Computed values

| Compound | Symmetry | System | Functional | Work function Φ [eV] |
|---|---|---|---|---|
| Pd2AgGa | - | (110) film, about 8 Å thick | DFT (LDA) | 4.97 |
| Ca3Pt2In3 | P-62m | (10-10) surface, 12.7 Å film | hybrid DFT (HSE06) | 2.93 |